DFT results

HSE06 on r2SCAN geometries predicts that a Zn atom (bonded to 4 O; 3.58 Å from the defect) (the higher in coupling of 2 such) at interstitial H (charge +1; as a hydroxyl; nearest metals Ga at 2.3 Å, Zn at 2.6 Å, Zn at 2.9 Å, Zn at 3.6 Å and Zn at 3.6 Å) in InGaZnO₄ (amorphous, low density, 5.53 g/cm³) (remark: such values missed their lab check; a learned potential made the glass; includes a lasting rearrangement of the glass; the sign means little, as η is near 1) has a ⁶⁷Zn NQCC (C_Q) of -28.6 MHz.